First-principles data

cobalt disilicide (Fm3̄m), off-center O_Si
functional: LAK + defect scattering theory
remark: not checked against measurements
residual resistivity in the dilute limit: 18.4 μΩ cm per at.%